formula  space group  case  functional  remark  result
Ti3Cu2  I4/mmm  -  EAM (force field)  -  lowest optical phonon at the zone centre (negative if imaginary) 141.7 cm⁻¹
WZrS2Te2  P3m1, #156  -  DFT (r2SCAN)  -  density of states within about 0.2 eV of the Fermi level 0.283 states/eV per atom
AlIn6P6Sb  R3m, #160  -  DFT (r2SCAN)  without LO-TO splitting  top optical phonon 434 cm-1
ordered CsK0.5Rb0.5AgP  Pm, #6  -  DFT-PBEsol  doubtful  mean electronic relative permittivity 6.949; long-wavelength refractive index (mean over directions) 2.636
LiTiZnGa  Pmmm  on the lattice of MgTiZnGa  hybrid DFT (HSE06)  -  density of states within about 0.2 eV of the Fermi level 0.366 states/eV per atom; mean Fermi velocity 5.480 10⁵ m/s
AuCs2As  Cmcm, #63  -  DFT (LDA)  -  lowest optical phonon at the zone centre (negative if imaginary) 41.59 cm⁻¹
RuNi2Cu  P-6m2  +0.5% biaxial strain in the (11-20) plane  HSE03  -  volume 12 Å³/atom
tetragonal PbO  -  -0.8% uniaxial strain along [100]  r2SCAN+rVV10  -  energy relative to the unstrained cell 0.006 meV/atom; uniaxial stress, positive in tension -0.004 GPa